First-principles data

crystal & case & functional & remark & hydrogen-to-oxygen distance in the hydrogen bond [Å] \\
\hline
hydroxylated (1̄11) surface of monoclinic ZrO₂ with 4.5 bridging OH groups per nm² & band of the O-H stretch of weakly hydrogen-bonded OH bonded to two Zr (one mode per cell) at the reacting site after the step O-H* + HfCl4 → O-HfCl3* + HCl, simulation cell of 1.3 nm² & r²SCAN+rVV10 & the product may have lower forms & 2.38 \\